crystal  space group  method  remark  result
ordered PbSn$_{2}$Se$_{2.5}$Te$_{0.5}$  P3m1, #156  MACE-MPA-0 (machine-learned potential)  -  frequency of the lowest Γ-point optical mode (negative values denote imaginary frequencies) 25.42 cm-1
BaCdO2  P3121  r2SCAN+rVV10  doubtful  hole effective mass (harmonic mean over directions) 3.943 m₀